Calculated properties

A neutral Au vacancy in Au2AgSn (P4/mmm) (32-atom cell, from the pure elements) was studied in BLYP (remark: doubtful: it includes the strain energy of another functional's geometry), where its formation energy E_f equals -0.36 eV.
Within MACE-MPA-0 (machine-learned potential), neutral Cu at an interstitial site in PbFCl-type NdSeF (24-atom supercell, referenced to the pure elements) is found to have a formation energy E_f of 1.46 eV.
Within hybrid DFT (HSE06), a neutral As vacancy in GaB2As2Sb (Cm) (30-atom supercell, referenced to the pure elements) (remark: doubtful: it includes the strain energy of another functional's geometry) is found to have a formation energy E_f of 0.76 eV.
A neutral S vacancy (site 7 of 7) in Nb2Mo2S7Se (P3m1) (36-atom cell, from the pure elements) was studied in vdW-DF (remark: doubtful: it includes the strain energy of another functional's geometry), where its formation energy E_f equals 2.53 eV.